First-principles data

Formula, Space group, System, Theory, Remark, Result
As1 Ga3 In2 P4, No. 44, biaxially strained by +1.6% in the (010) plane, PBE, -, "hole mass (harmonic mean over directions) 0.093 m_e; energy relative to the unstrained cell 5.043 meV/atom; mean in-plane stress, positive in tension 2.178 GPa"
In1 N3 Sc2, No. 164, -, PBEsol, -, calculated smallest direct gap 2.053 eV
NbWSe4, C2/m, +1% biaxial strain in the (100) plane, PBE+D3(BJ), doubtful, density of states within about 0.4 eV of the Fermi level 0.458 states/eV per atom
Ge3 S2 Se4, -, 2D slab, PBEsol, doubtful, ionization energy 5.82 eV
Hg3SSeTe, P3m1, -, PET-OMat-S (machine-learned potential), -, shear modulus (Hill average) 13.82 GPa; Young's modulus (Hill average) 37.10 GPa; elastic constant C11 57.10 GPa; elastic constant C12 31.98 GPa; elastic constant C13 26.12 GPa; elastic constant C33 69.32 GPa
HfSSe, -, sheet, r²SCAN, doubtful, electron affinity 4.91 eV
cubic Ag2O, -, -, CHGNet 0.3.0 (machine-learned potential), -, elastic constant C11 51.92 GPa; elastic constant C12 53.39 GPa; elastic constant C44 -3.39 GPa
B2 AuCd, -, -, BLYP, -, density of states within about 0.2 eV of the Fermi level 0.292 states/eV per atom; mean Fermi velocity 14.48 10⁵ m/s
Bi4 S1 Se2 Te3, No. 6, -, PBE+D3(BJ), -, calculated smallest direct gap 0.621 eV
Cl1 N1 Pb1 Sn1, No. 160, -, PW91, doubtful, mean Fermi velocity 4.768 10⁵ m/s
O8 Si3 Zr1, No. 42, uniaxial strain ε = -3% along [001], PBE, -, mean electron effective mass 0.69 m_e
B1 P1, -, 2D slab, PBEsol, -, electron affinity 4.30 eV